According to rSCAN, the (101) surface of LaCo2As2 (space group I4/mmm) (11.4 Å film) has a net moment of 0.4 μB/atom. According to LAK, a sheet of FePS3 has a net moment of 0.8 μB/atom. According to GGA-PBE, a (11-20) slab of manganese monotelluride (MnTe) (space group P6_3/mmc, #194) (6.3 Å slab) (remark: not the ground state) has a net moment of 2.0 μB/atom. According to GGA-PBEsol, the (110) surface of MnFePdNi (space group P4mm) (5.7 Å film) has a net moment of 2.0 μB/atom. At the BLYP level, the PtNiCu2 (010) surface (space group Cm, #8) (4.0 Å slab) shows a net moment of 0.2 μB/atom. According to GGA-PBEsol, the MnFeCo2 (010) surface (space group Imm2, #44) (4.0 Å slab) has a net moment of 2.5 μB/atom. According to GGA-PBEsol, the TiTa2NbO8 (010) surface (space group Imm2, #44) (3.4 Å slab) (remark: doubtful) has a net moment of 0.1 μB/atom. At the PBE+D3(BJ) level, a 2D form of nickel hexathiohypodiphosphate (NiPS3) (space group C2/m, #12) (1-layer-thick film) (remark: not the ground state; doubtful: the smearing may have much effect on the result) shows a net moment of 0.4 μB/atom. At the GGA-PBE level, the dhcp cobalt metal (0001) surface (space group P6_3/mmc, #194) (9.9 Å slab) shows a net moment of 1.6 μB/atom. According to r²SCAN, β-Cu2P2O7 (space group C2/m) has a net moment of 0.2 μB/atom. According to GGA-PBE, the gamma′-WCo3 (111) surface (8.3 Å slab) has a net moment of 0.3 μB/atom. At the GGA-PBE level, the (11-20) surface of NiCu (space group P-6m2) (6.2 Å film) shows a net moment of 0.2 μB/atom.